{"compound": "SrPdCl₆", "space_group": "C2/c", "method": "a learned potential, which relaxed it where DFT didn't", "average atomic volume at the MLIP-relaxed geometry [Å3/atom]": 24.37, "formation energy ΔE_f predicted by a machine-learned interatomic potential (MLIP) for its own relaxed structure [eV atom⁻¹]": -1.373, "energy above the convex hull after relaxation with a machine-learned potential alone [meV/atom]": -19}
{"compound": "Rb₃Pd₄Te₆", "space_group": "R-3m", "method": "the learned potential PET-MAD, at its own relaxed structure and not DFT's", "average atomic volume at the MLIP-relaxed geometry [Å3/atom]": 33.37, "formation energy ΔE_f predicted by a machine-learned interatomic potential (MLIP) for its own relaxed structure [eV atom⁻¹]": -0.677, "energy above the convex hull after relaxation with a machine-learned potential alone [meV/atom]": 60}
{"compound": "LiNi₃H₅", "space_group": "Cmcm", "method": "a learned potential, which relaxed it where DFT didn't", "average atomic volume at the MLIP-relaxed geometry [Å3/atom]": 6.40, "formation energy ΔE_f predicted by a machine-learned interatomic potential (MLIP) for its own relaxed structure [eV atom⁻¹]": -0.121, "energy above the convex hull after relaxation with a machine-learned potential alone [meV/atom]": 25}
{"compound": "RbNaGe2Cl6", "space_group": "R3", "method": "a learned potential, which relaxed it where DFT didn't", "average atomic volume at the MLIP-relaxed geometry [Å3/atom]": 29.77, "formation energy ΔE_f predicted by a machine-learned interatomic potential (MLIP) for its own relaxed structure [eV atom⁻¹]": -1.418, "energy above the convex hull after relaxation with a machine-learned potential alone [meV/atom]": 52}
{"compound": "RbBi₂CuTe₄", "space_group": "Cmcm", "method": "a learned potential, which relaxed it where DFT didn't", "average atomic volume at the MLIP-relaxed geometry [Å3/atom]": 33.17, "formation energy ΔE_f predicted by a machine-learned interatomic potential (MLIP) for its own relaxed structure [eV atom⁻¹]": -0.361, "energy above the convex hull after relaxation with a machine-learned potential alone [meV/atom]": 33}
{"compound": "NaCaFe₄P₄", "space_group": "P-3m1", "method": "a learned potential, which relaxed it where DFT didn't", "average atomic volume at the MLIP-relaxed geometry [Å3/atom]": 16.22, "formation energy ΔE_f predicted by a machine-learned interatomic potential (MLIP) for its own relaxed structure [eV atom⁻¹]": -0.489, "energy above the convex hull after relaxation with a machine-learned potential alone [meV/atom]": 157}
{"compound": "Li₂Lu₂FeO₅", "space_group": "P2₁/m", "method": "a learned potential, which relaxed it where DFT didn't", "average atomic volume at the MLIP-relaxed geometry [Å3/atom]": 11.06, "formation energy ΔE_f predicted by a machine-learned interatomic potential (MLIP) for its own relaxed structure [eV atom⁻¹]": -2.900, "energy above the convex hull after relaxation with a machine-learned potential alone [meV/atom]": 67}
{"compound": "EuO3H5Cl", "space_group": "Pmn21", "method": "the learned potential PET-OMATPES, at its own relaxed structure and not DFT's", "average atomic volume at the MLIP-relaxed geometry [Å3/atom]": 11.24, "formation energy ΔE_f predicted by a machine-learned interatomic potential (MLIP) for its own relaxed structure [eV atom⁻¹]": -1.477, "energy above the convex hull after relaxation with a machine-learned potential alone [meV/atom]": 59}
{"compound": "KPd₂InP₂", "space_group": "P-3m1", "method": "a learned potential, which relaxed it where DFT didn't", "average atomic volume at the MLIP-relaxed geometry [Å3/atom]": 20.24, "formation energy ΔE_f predicted by a machine-learned interatomic potential (MLIP) for its own relaxed structure [eV atom⁻¹]": -0.338, "energy above the convex hull after relaxation with a machine-learned potential alone [meV/atom]": 230}
{"compound": "Mn₂MoF₇", "space_group": "C2/m", "method": "the learned potential PET-OMATPES, at its own relaxed structure and not DFT's", "average atomic volume at the MLIP-relaxed geometry [Å3/atom]": 15.19, "formation energy ΔE_f predicted by a machine-learned interatomic potential (MLIP) for its own relaxed structure [eV atom⁻¹]": -2.741, "energy above the convex hull after relaxation with a machine-learned potential alone [meV/atom]": 51}
{"compound": "Cs₂GeI₃Cl₃", "space_group": "R3m", "method": "the learned potential PET-MAD, at its own relaxed structure and not DFT's", "average atomic volume at the MLIP-relaxed geometry [Å3/atom]": 37.85, "formation energy ΔE_f predicted by a machine-learned interatomic potential (MLIP) for its own relaxed structure [eV atom⁻¹]": -1.277, "energy above the convex hull after relaxation with a machine-learned potential alone [meV/atom]": 48}
{"compound": "BaO₃H₆S", "space_group": "R3", "method": "a learned potential, which relaxed it where DFT didn't", "average atomic volume at the MLIP-relaxed geometry [Å3/atom]": 12.23, "formation energy ΔE_f predicted by a machine-learned interatomic potential (MLIP) for its own relaxed structure [eV atom⁻¹]": -1.281, "energy above the convex hull after relaxation with a machine-learned potential alone [meV/atom]": 80}
{"compound": "KAsO₂", "space_group": "Ima2", "method": "the learned potential PET-MAD, at its own relaxed structure and not DFT's", "average atomic volume at the MLIP-relaxed geometry [Å3/atom]": 18.95, "formation energy ΔE_f predicted by a machine-learned interatomic potential (MLIP) for its own relaxed structure [eV atom⁻¹]": -1.557, "energy above the convex hull after relaxation with a machine-learned potential alone [meV/atom]": 113}
{"compound": "Cs₃CuCoO₅", "space_group": "P-1", "method": "the learned potential PET-OMATPES, at its own relaxed structure and not DFT's", "average atomic volume at the MLIP-relaxed geometry [Å3/atom]": 23.31, "formation energy ΔE_f predicted by a machine-learned interatomic potential (MLIP) for its own relaxed structure [eV atom⁻¹]": -1.254, "energy above the convex hull after relaxation with a machine-learned potential alone [meV/atom]": 44}
{"compound": "SrCaHfO₄", "space_group": "P-42₁m", "method": "a learned potential, which relaxed it where DFT didn't", "average atomic volume at the MLIP-relaxed geometry [Å3/atom]": 14.48, "formation energy ΔE_f predicted by a machine-learned interatomic potential (MLIP) for its own relaxed structure [eV atom⁻¹]": -3.542, "energy above the convex hull after relaxation with a machine-learned potential alone [meV/atom]": 80}
{"compound": "NaTlHgTe2", "space_group": "I-4m2", "method": "a learned potential, which relaxed it where DFT didn't", "average atomic volume at the MLIP-relaxed geometry [Å3/atom]": 30.41, "formation energy ΔE_f predicted by a machine-learned interatomic potential (MLIP) for its own relaxed structure [eV atom⁻¹]": -0.417, "energy above the convex hull after relaxation with a machine-learned potential alone [meV/atom]": 75}
{"compound": "CoSiP", "space_group": "Pmn21", "method": "the learned potential PET-OMATPES, at its own relaxed structure and not DFT's", "average atomic volume at the MLIP-relaxed geometry [Å3/atom]": 12.88, "formation energy ΔE_f predicted by a machine-learned interatomic potential (MLIP) for its own relaxed structure [eV atom⁻¹]": -0.326, "energy above the convex hull after relaxation with a machine-learned potential alone [meV/atom]": 141}
{"compound": "Rh₅Pt₂As₂", "space_group": "Cmcm", "method": "the learned potential PET-MAD, at its own relaxed structure and not DFT's", "average atomic volume at the MLIP-relaxed geometry [Å3/atom]": 15.21, "formation energy ΔE_f predicted by a machine-learned interatomic potential (MLIP) for its own relaxed structure [eV atom⁻¹]": -0.287, "energy above the convex hull after relaxation with a machine-learned potential alone [meV/atom]": 68}
{"compound": "CaO2H2", "space_group": "P63mc", "method": "the learned potential PET-MAD, at its own relaxed structure and not DFT's", "average atomic volume at the MLIP-relaxed geometry [Å3/atom]": 9.91, "formation energy ΔE_f predicted by a machine-learned interatomic potential (MLIP) for its own relaxed structure [eV atom⁻¹]": -1.856, "energy above the convex hull after relaxation with a machine-learned potential alone [meV/atom]": 166}
{"compound": "Ag2HgC4N4", "space_group": "P-1", "method": "a learned potential, which relaxed it where DFT didn't", "average atomic volume at the MLIP-relaxed geometry [Å3/atom]": 18.85, "formation energy ΔE_f predicted by a machine-learned interatomic potential (MLIP) for its own relaxed structure [eV atom⁻¹]": 0.598, "energy above the convex hull after relaxation with a machine-learned potential alone [meV/atom]": 627}
{"compound": "BaMg₉Co₂", "space_group": "P6/mmm", "method": "a learned potential, which relaxed it where DFT didn't", "average atomic volume at the MLIP-relaxed geometry [Å3/atom]": 23.38, "formation energy ΔE_f predicted by a machine-learned interatomic potential (MLIP) for its own relaxed structure [eV atom⁻¹]": 0.041, "energy above the convex hull after relaxation with a machine-learned potential alone [meV/atom]": 100}
{"compound": "KCu₄As₂", "space_group": "Pnma", "method": "a learned potential, which relaxed it where DFT didn't", "average atomic volume at the MLIP-relaxed geometry [Å3/atom]": 18.97, "formation energy ΔE_f predicted by a machine-learned interatomic potential (MLIP) for its own relaxed structure [eV atom⁻¹]": -0.097, "energy above the convex hull after relaxation with a machine-learned potential alone [meV/atom]": 115}
{"compound": "Th₂B₃C₁₅", "space_group": "C2", "method": "the learned potential PET-MAD, at its own relaxed structure and not DFT's", "average atomic volume at the MLIP-relaxed geometry [Å3/atom]": 10.43, "formation energy ΔE_f predicted by a machine-learned interatomic potential (MLIP) for its own relaxed structure [eV atom⁻¹]": -0.089, "energy above the convex hull after relaxation with a machine-learned potential alone [meV/atom]": 142}
{"compound": "NaO₅H₉", "space_group": "Pm", "method": "a learned potential, which relaxed it where DFT didn't", "average atomic volume at the MLIP-relaxed geometry [Å3/atom]": 8.57, "formation energy ΔE_f predicted by a machine-learned interatomic potential (MLIP) for its own relaxed structure [eV atom⁻¹]": -1.182, "energy above the convex hull after relaxation with a machine-learned potential alone [meV/atom]": 38}
{"compound": "KLiMnO₃", "space_group": "Cmcm", "method": "the learned potential PET-OMATPES, at its own relaxed structure and not DFT's", "average atomic volume at the MLIP-relaxed geometry [Å3/atom]": 12.65, "formation energy ΔE_f predicted by a machine-learned interatomic potential (MLIP) for its own relaxed structure [eV atom⁻¹]": -2.001, "energy above the convex hull after relaxation with a machine-learned potential alone [meV/atom]": 108}
{"compound": "NaLiP₂O₆", "space_group": "P1", "method": "a learned potential, which relaxed it where DFT didn't", "average atomic volume at the MLIP-relaxed geometry [Å3/atom]": 13.51, "formation energy ΔE_f predicted by a machine-learned interatomic potential (MLIP) for its own relaxed structure [eV atom⁻¹]": -2.522, "energy above the convex hull after relaxation with a machine-learned potential alone [meV/atom]": 38}
{"compound": "Cu2HgS2", "space_group": "Amm2", "method": "the learned potential PET-MAD, at its own relaxed structure and not DFT's", "average atomic volume at the MLIP-relaxed geometry [Å3/atom]": 19.13, "formation energy ΔE_f predicted by a machine-learned interatomic potential (MLIP) for its own relaxed structure [eV atom⁻¹]": -0.170, "energy above the convex hull after relaxation with a machine-learned potential alone [meV/atom]": 66}
{"compound": "Ba₆PdPb", "space_group": "I4/m", "method": "a learned potential, which relaxed it where DFT didn't", "average atomic volume at the MLIP-relaxed geometry [Å3/atom]": 46.81, "formation energy ΔE_f predicted by a machine-learned interatomic potential (MLIP) for its own relaxed structure [eV atom⁻¹]": -0.284, "energy above the convex hull after relaxation with a machine-learned potential alone [meV/atom]": 137}
{"compound": "Hg₃OCl", "space_group": "R3", "method": "the learned potential PET-MAD, at its own relaxed structure and not DFT's", "average atomic volume at the MLIP-relaxed geometry [Å3/atom]": 24.82, "formation energy ΔE_f predicted by a machine-learned interatomic potential (MLIP) for its own relaxed structure [eV atom⁻¹]": -0.375, "energy above the convex hull after relaxation with a machine-learned potential alone [meV/atom]": 96}
{"compound": "TiTa₂MoSe₂", "space_group": "P4mm", "method": "the learned potential PET-MAD, at its own relaxed structure and not DFT's", "average atomic volume at the MLIP-relaxed geometry [Å3/atom]": 18.78, "formation energy ΔE_f predicted by a machine-learned interatomic potential (MLIP) for its own relaxed structure [eV atom⁻¹]": -0.706, "energy above the convex hull after relaxation with a machine-learned potential alone [meV/atom]": 77}
{"compound": "BaW₂O₇", "space_group": "I4/mmm", "method": "a learned potential, which relaxed it where DFT didn't", "average atomic volume at the MLIP-relaxed geometry [Å3/atom]": 12.69, "formation energy ΔE_f predicted by a machine-learned interatomic potential (MLIP) for its own relaxed structure [eV atom⁻¹]": -2.447, "energy above the convex hull after relaxation with a machine-learned potential alone [meV/atom]": 148}
{"compound": "K₃PdO₃", "space_group": "Cmcm", "method": "a learned potential, which relaxed it where DFT didn't", "average atomic volume at the MLIP-relaxed geometry [Å3/atom]": 19.25, "formation energy ΔE_f predicted by a machine-learned interatomic potential (MLIP) for its own relaxed structure [eV atom⁻¹]": -1.089, "energy above the convex hull after relaxation with a machine-learned potential alone [meV/atom]": 135}